LaPd6Al12 in R-3m, #166 by r2SCAN → first-neighbor distance r(Pd–Al) 2.48 angstrom, first-neighbor distance r(La–Al) 3.26 angstrom
CsLiCu2Cl4 in I222 by r2SCAN+rVV10 → hole effective mass along the b axis 1.6 m_0, c-axis hole mass mh,c 1.7 m_0, m*h,a 2.7 m_0
K3PbIrO6 in R-3c, #167 by r2SCAN → elastic modulus c11 73.2 GPa, elastic modulus c12 28.7 GPa, elastic modulus c13 20.5 GPa, elastic modulus c33 211 GPa, elastic modulus c44 21.7 GPa, elastic modulus c14 1.4 GPa
C10H18N4O6 in P-1, #2 by r2SCAN+rVV10 → avg. Bader charge (C) 0.88 e, avg. Bader charge (H) 0.22 e, avg. Bader charge (O) -1.27 e, avg. Bader charge (N) -1.28 e
InTaOBr2Cl2 in C2, #5 by r2SCAN+rVV10 → O 2p orbital occupancy per atom 4.8, mean energy of the filled oxygen 2p states measured from the valence band edge -3.93 eV, Br 4p orbital occupancy per atom 5.3, mean energy of the filled bromine 4p states measured from the valence band edge -2.36 eV, Cl 3p orbital occupancy per atom 5.3, mean energy of the filled chlorine 3p states measured from the valence band edge -2.99 eV
Ce2IrPdGe4 in Amm2 by r2SCAN → net spin moment 0.00 μ_B/atom
NiPtGa2 in C2/m, #12 by r2SCAN → Ni 3d orbital occupancy per atom 8.9, centroid of the occupied Ni 3d PDOS (EF = 0) -2.14 eV, Pt 5d orbital occupancy per atom 9.0, centroid of the occupied Pt 5d PDOS (EF = 0) -3.91 eV, Ga 4s orbital occupancy per atom 1.1, centroid of the occupied Ga 4s PDOS (EF = 0) -7.22 eV
AuSb2As in Cm, #8 by r2SCAN → optical dielectric constant (real part, 633 nm) -14, dielectric loss factor ε″ at 633 nm wavelength 32
La3Ni2Cu2Si4 in Immm, #71 by r2SCAN → imaginary part of the interband dielectric function at 0.5 eV 56, imaginary part of the interband dielectric function at 0.75 eV 35, imaginary part of the interband dielectric function at 1 eV 29, imaginary part of the interband dielectric function at 1.25 eV 20, imaginary part of the interband dielectric function at 1.5 eV 15, imaginary part of the interband dielectric function at 2 eV 12
Y3Ag3Zn8 in Immm by r2SCAN → elastic modulus c44 40.6 GPa, elastic modulus c55 28.2 GPa, elastic modulus c66 49.9 GPa
ZnAlF5·2H2O in Imma by r2SCAN → Bader volume averaged over Zn sites 8.5 Å³, Bader volume averaged over Al sites 3.0 Å³, Bader volume averaged over O sites 16.8 Å³, Bader volume averaged over H sites 1.7 Å³, Bader volume averaged over F sites 13.4 Å³
Cs2CuAs in Cmcm, #63 by r2SCAN+rVV10 → Cs 5p orbital occupancy per atom 5.9, mean energy of the filled cesium 5p states measured from the valence band edge -10.04 eV, Cu 3d orbital occupancy per atom 9.8, mean energy of the filled copper 3d states measured from the valence band edge -2.11 eV, As 4s orbital occupancy per atom 1.7, mean energy of the filled arsenic 4s states measured from the valence band edge -9.85 eV
In3V2F9 in R-3c, #167 by r2SCAN+U shifted to the HSE06 gap → long-wavelength refractive index 1.77, electronic part of the relative permittivity (εel) 3.13, n at 589 nm 1.81, long-wavelength refractive-index anisotropy 0.013, optical anisotropy Δn (589 nm) 0.011, V-number 25
Ti2MoSn in P4/mmm, #123 by r2SCAN → Sn 5p orbital occupancy per atom 3.1, centroid of the occupied Sn 5p PDOS (EF = 0) -3.48 eV
Sr3MgSi2O8 in P-3m1 by r2SCAN → me* (∥ ab) 0.41 m_0, electron effective mass along c 0.48 m_0
MnAu6In in C2/m by r2SCAN → formation energy from the elements -0.18 eV/atom
AgIn3 in P4/mmm by r2SCAN → absorption cross section per unit volume of a small sphere in water from 400 to 700 nm 4.4 μm²/μm³, absorption cross section per unit volume of a small sphere in water from 700 to 1350 nm 1.1 μm²/μm³
TiNbMn4 in R3m, #160 by r2SCAN → formation energy from the elements -0.04 eV/atom
MgTiW(PO4)3 in Cc, #9 by r2SCAN+U → effective mass of electrons 9.10 m_0
ordered Cd0.5Zn0.5O in P3m1, #156 by r2SCAN → electron density-of-states effective mass 0.13 m_0, conduction band effective density of states Nc at 300 K 1.2e+18 per cm³, hole eff. mass 1.3 m_0, hole density-of-states effective mass 3.2 m_0, NV (300 K) 1.5e+20 per cm³, VB1–VB2 splitting 0.00 eV
LaMnRhSi2 in I-4m2 by r2SCAN → formation energy from the elements -0.88 eV/atom
Y3Sb2S in Immm, #71 by r2SCAN+rVV10 → calculated band gap 0.00 eV
TiTaO4 in Pc, #7 by r2SCAN+U → magnitude of the spin contribution to the titanium magnetic moment in the presence of SOC 0.69 μ_B, total spin moment M_spin with spin–orbit coupling (SOC) 1.00 μB per formula unit
NbCoNiIn in F-43m, #216 by r2SCAN with spin–orbit coupling → μ_orb of Co (spins ∥ [1 −1 1]) 0.055 μ_B, μ_orb of Co (spins ∥ [110]) 0.060 μ_B